Calculations on a (101̄0)-oriented surface of ZrRh₃Zn₂ [P3̄m1] (3.8 Å thin film) with HSE06 hybrid DFT (remark: doubtful) yield a DOS within ~0.2 eV of E_F of 0.493 states/eV per atom.
With PBEsol+D3, we obtain for a neutral vacancy on the tin sublattice in LiSnAs [R3̄m] (relative to the pure elements, supercell of 24 atoms) (remark: doubtful: it includes the strain energy of another functional's geometry) a formation energy E_f of 1.92 eV.